Computed values

| Formula | Symmetry | Method | Result |
|---|---|---|---|
| BiGaMn2S6 | P21/m, monoclinic | HSE06 | calculated band gap 0.00 eV |
| Nb3RhTi4 | Pmmm, orthorhombic | r2SCAN | mean Bader atomic volume of titanium 11.6 Å^3; mean Bader atomic volume of niobium 21.3 Å^3; mean Bader atomic volume of rhodium 22.5 Å^3 |
| Bi6O16P2Ti | C2, monoclinic | r2SCAN | electron effective mass along b 1.1 mₑ |
| Li4Ga3Si3O12Br | P-43n | r2SCAN | absolute value of the nuclear quadrupole coupling constant of oxygen 4.22 MHz; max. NQR freq. (O) 1.14 MHz; electric field gradient (EFG) V_zz at bromine nuclei 0.00 ×10²¹ V/m² |
| Pd5Sc2Zr | Pbam, orthorhombic | r2SCAN | calculated band gap 0.00 eV |
| NaLiSnBr4 | Imma | r2SCAN+rVV10 | ΔH_f -1.33 eV atom⁻¹ |
| CuSe6F2 | P-1 | r2SCAN+rVV10 | d_NN(Cu–F) 1.82 Å; shortest Se–Se distance 2.32 Å |
| AgPuTe3Tl | Cmcm, orthorhombic | r2SCAN+rVV10 | ΔH_f -0.72 eV atom⁻¹ |